Calculated properties

DFT-PBEsol predicts that Cd5ZnO6 (Cm) has a mean bond length between the Cd site and its 5 nearest neighbours of 2.271 Å.